Computed values

| formula | space group | functional | EFG Vzz (V) [×10²¹ V/m²] | asymmetry parameter of the electric field gradient at V | magnitude of the V quadrupole coupling constant [MHz] | maximum vanadium nuclear quadrupole resonance (NQR) frequency [MHz] | EFG Vzz (S) [×10²¹ V/m²] | asymmetry parameter of the electric field gradient at S |
|---|---|---|---|---|---|---|---|---|
| SrAg₂VS₄ | I222 | r2SCAN meta-GGA | 2.49 | 0.29 | 3.12 | 0.664 | 5.16 | 0.49 |